Computed values

α-cristobalite SiO2(101) with 4.9 single silanols per nm², band of the O-H stretch of hydrogen-bonded OH bonded to Si (mixed with the antisymmetric C-H stretch of CH3 bonded to N; C-H stretch of CH3 bonded to N; the lower in wavenumber of 2 such; one mode per cell) at the reacting site after the step O-H* + Mo(NMe2)4 → O-Mo(NMe2)3* + HNMe2, 1.6 nm² cell | DFT-PBEsol (remark: the product may have lower forms) | mean length of the stretching bonds: 1.037 Å